Computed values

PET-OMAD-S (machine-learned potential) gives Nb1 O5 Ta1 (Pmm2, no. 25) (-2% uniaxial strain along [001]) a ΔE vs. the undeformed cell of 6.040 meV atom⁻¹ and a uniaxial stress (tension positive) of -7.979 GPa. GGA-PBEsol predicts that Ge1 Se2 (I-42d, no. 122) has a cell volume per atom of 27.1 Å³ per atom.